Computed values

[HSE06] aluminum nitride, Mg atom occupying an Al lattice site neighboring a Zn atom occupying an Al lattice site, charge +1, spin 3/2, about C1 symmetry, nucleus: Zn with 4 N at 1.92 to 2.07 Å, part of the defect, 4.92 Å from the atom with the most spin (remark: the ground state is unsure; the isotropic part lacks core polarization): isotropic ⁶⁷Zn hyperfine coupling a = -44.8 MHz, axial ⁶⁷Zn hyperfine coupling b (A∥ = a + 2b) = -2.19 MHz
[PBEsol on HSE06 geometries] zinc oxide, Cu atom occupying a Zn lattice site neighboring a S atom occupying an O lattice site, charge +1, spin 1, about Cs symmetry, nucleus: Zn with 3 O at 1.94 to 1.95 Å and 1 S at 2.29 Å, 3.72 Å from the atom with the most spin, mean of 2 alike (remark: another electronic state than HSE06's; the isotropic part lacks core polarization): isotropic ⁶⁷Zn hyperfine coupling a = -2.27 MHz, axial ⁶⁷Zn hyperfine coupling b (A∥ = a + 2b) = -0.57 MHz
[PBEsol on HSE06 geometries] β-gallium oxide, Zn atom occupying a Ga lattice site neighboring an interstitial Li atom, charge +2, spin 1, on the Ga site with 4 O at a mean 1.84 Å, about Cs symmetry, nucleus: Zn with 4 O at 1.80 to 2.08 Å, 1 Ga at 2.50 Å and 1 Li at 2.50 Å, part of the defect, 2.99 Å from the atom with the most spin (remark: the isotropic part lacks core polarization): isotropic ⁶⁷Zn hyperfine coupling a = -0.18 MHz, axial ⁶⁷Zn hyperfine coupling b (A∥ = a + 2b) = 0.07 MHz